Calculated properties

| crystal | space group | functional | n_r2SCAN | birefringence calculated with r²SCAN |
|---|---|---|---|---|
| NaBeAs | P63/mmc, #194 | r2SCAN, on the structure from HSEsol, of the electrons alone, at long wavelengths | 2.659 | 0.416 |
| magnesium cyanamide | R-3m, #166 | r2SCAN, on the structure from r2SCAN+rVV10, of the electrons alone | 1.794 | 0.508 |
| LiLuSi2N4 | Pc | r2SCAN, on the structure from r2SCAN, of the electrons alone, at long wavelengths | 2.148 | 0.009 |
| Ca2P2Se6 | P21/c, #14 | r2SCAN, on the structure from r2SCAN, of the electrons alone | 2.476 | 0.060 |
| AgPbI3 | R-3, #148 | r2SCAN, on the structure from r2SCAN+rVV10, of the electrons alone | 2.351 | 0.273 |
| Hg3CrO6 | P-1, #2 | r2SCAN, on the structure from r2SCAN+rVV10, of the electrons alone | 2.324 | 0.302 |